Simulation summary

HSE06 gives Nb5Mo3C4 (Cm) a formation energy of -0.48 eV/atom.

PBEsol predicts that Cu2InSr2 (Immm, orthorhombic) has a formation energy of -0.18 eV/atom.

r²SCAN+D3(BJ)-ATM gives Hf2GaN (R-3m) a formation energy of -1.19 eV/atom.

AM05 predicts that thortveitite-type Ge2O7Sc2 (remark: doubtful: it includes the strain energy of another functional's geometry) has a formation energy of -2.56 eV/atom.

HSE06 gives Ga5AlN2Sb4 (P3m1) a formation energy of 0.15 eV/atom.

PBEsol predicts that Ag4Hg2Se3Si2Te5 (P1, triclinic) has a formation energy of -0.12 eV/atom.

r²SCAN gives As2BaBi (C2/m, monoclinic) a formation energy of -0.66 eV/atom.

r²SCAN+SOC predicts that AlGa2In2Sb5 (R3m, rhombohedral) has a formation energy of -0.22 eV/atom.

PBEsol predicts that In3P2 (P-3m1, trigonal) has a formation energy of 0.06 eV/atom.

HSE06+D3(BJ) predicts that Pd3Se5Te (P3m1, trigonal) has a formation energy of -0.35 eV/atom.

MACE-MPA-0 (machine-learned potential) predicts that Cl2O2Pb2Zn (C2/m, monoclinic) (remark: doubtful: it includes the strain energy of another functional's geometry) has a formation energy of -1.37 eV/atom.

PBEsol predicts that Ag4InSn3Sb4 (Pm) has a formation energy of 0.04 eV/atom.

HSE06 predicts that MgNi4Y (F-43m, cubic) has a formation energy of -0.31 eV/atom.

LDA predicts that AsTe2Y3 (P-3m1, trigonal) has a formation energy of -1.53 eV/atom.

HSE06 gives Ba2O6SbZn (Fm-3m, cubic) (remark: doubtful: it includes the strain energy of another functional's geometry) a formation energy of -1.89 eV/atom.

r²SCAN gives AgMoZr2 (P4/mmm, tetragonal) a formation energy of -0.09 eV/atom.

TPSS predicts that PbSn5Se6 (C2/m) (remark: doubtful: it includes the strain energy of another functional's geometry) has a formation energy of -0.51 eV/atom.

HSE06 gives CuNiTaZn (F-43m, cubic) (remark: doubtful: it includes the strain energy of another functional's geometry) a formation energy of -0.10 eV/atom.

r²SCAN predicts that AsFeInN (R3m, rhombohedral) (remark: doubtful) has a formation energy of 0.27 eV/atom.

LDA predicts that CuPt-ordered AsGa2P has a formation energy of -0.34 eV/atom.

r²SCAN gives HfRh4Zr (F-43m, cubic) a formation energy of -0.64 eV/atom.

LDA gives Ga8PAs3Sb4 (R3m) (remark: doubtful: it includes the strain energy of another functional's geometry) a formation energy of -0.20 eV/atom.

HSE06 predicts that TiTaCoAl5 (P4/mmm) (remark: not the ground state) has a formation energy of -0.34 eV/atom.

LDA gives GaIr2V (Fm-3m, cubic) a formation energy of -0.29 eV/atom.

optB88-vdW gives Pd8Al (I4/mmm) (remark: doubtful: it includes the strain energy of another functional's geometry) a formation energy of -0.30 eV/atom.

PET-OMat-S (machine-learned potential) gives RhV8 (I4/mmm, tetragonal) a formation energy of -0.17 eV/atom.

LDA predicts that AgAlF6Tl2 (Fm-3m, cubic) (remark: doubtful: it includes the strain energy of another functional's geometry) has a formation energy of -2.42 eV/atom.

TM predicts that Si2TiZr (Pmc21, orthorhombic) has a formation energy of -0.97 eV/atom.

HSE06 predicts that AlMnNi (P4/nmm, tetragonal) has a formation energy of 0.30 eV/atom.

r²SCAN+D3(BJ)-ATM predicts that Al3As6Ga2In (P3m1, trigonal) (remark: doubtful: it includes the strain energy of another functional's geometry) has a formation energy of -0.49 eV/atom.

RPA@r²SCAN predicts that Cr4Ir3Rh (I4/mmm, tetragonal) has a formation energy of -0.21 eV/atom.

optB86b-vdW predicts that Al4NiRhRu2 (Pmm2, orthorhombic) has a formation energy of -0.79 eV/atom.